HfZrMn4 (F-43m), AFM ↑↑↓↓
functional: DFT-PBEsol
cell volume per atom: 13.6 Å^3/atom